First-principles data

Task: estimate the r²SCAN result for intermetallic NiRu5Ga6 (No. 71).
Answer: electrons per atom (filled shells, Ni 3d) 8.9, band centre from the Fermi level (filled shells, Ni 3d) -1.73 eV, electrons per atom (filled shells, Ru 4d) 7.5, band centre from the Fermi level (filled shells, Ru 4d) -2.07 eV, electrons per atom (filled shells, Ga 4s) 1.0 and band centre from the Fermi level (filled shells, Ga 4s) -7.48 eV

Task: estimate the r²SCAN+rVV10 result for the strontium ytterbium iodide Sr2YbI6 (No. 162).
Answer: mean Bader charge (Sr) 1.54 e, mean Bader charge (Yb) 1.51 e and mean Bader charge (I) -0.77 e

Q: What does r²SCAN give for Tb2FeGa8 (P4/mmm) (remark: metallic, and in good metals electrons carry most of the heat)?
A: The bulk over shear modulus is 1.50, the longitudinal sound speed is 4.38 km/s, the transverse sound speed is 2.61 km/s, the mean sound speed is 2.89 km/s, the Debye temperature is 328 K and the minimum lattice thermal conductivity is 0.78 W/(m K).

Q: What does r²SCAN give for the yttrium zinc silicide Y3Zn4Si4 (No. 71)?
A: The permittivity at 633 nm (ε1) is 2.2 and the permittivity at 633 nm (ε2) is 21.